hydroxyl-terminated MgO(111) with 13.1 bridging OH groups per square nanometer, surface Mg atom (bonded to 5 O, and to F of the adsorbate; 1.1 Å below the adsorbate-free surface's top heavy atom; Mg-O 2.01 to 2.12 Å, Mg-adsorbate F 1.98 Å; one of 2 alike) beside reacted WF6 (split into F5OW (with O from the slab, with no bond to the surface) and F (on Mg)), coverage 1.09 per nm²; PBEsol ΔSCF on r²SCAN+rVV10 geometries (remark: its lab check passed, but had no case like this; other products may be lower); core-level Mg 2p3/2 binding-energy shift (relative to the substrate's own line) 0.05 eV